1. TaNbRu$_{2}$ [#139], at 10 GPa: LDA electronic DOS in a window of about ±0.2 eV centered on the Fermi energy 1.064 states/eV per atom, mean Fermi speed 4.238 10⁵ m/s